RPBE run on Cu diffusion along the Σ13 (510)[001] symmetric tilt grain boundary in fcc Al (remark: the same calculation in r2SCAN missed its lab check) finished: migration energy of the Cu–vacancy pair on Al sites along [001] = 0.67 eV, migration energy of the Cu–vacancy pair on Al sites along [1-50] = 1.16 eV, activation energy for migration of the Cu interstitial or interstitialcy along [001] = 0.26 eV